Computed values

yttrium nickel fluoride (YNiF$_5$) [C2/c] by r2SCAN+U -> largest atomic magnetic moment 1.75 μ_B, spontaneous magnetization 0.00 T, energy of the lowest non-ferromagnetic order relative to the ferromagnetic state -8 meV per magnetic atom